Calculated properties

Within PET-MAD-S 1.6 (machine-learned potential), AgCuAl₂ [R3m] ((112̄0) biaxial strain, ε = +2%) is found to have a strain energy of 5.899 meV atom⁻¹ and a mean biaxial stress (tension positive) of 3.119 GPa.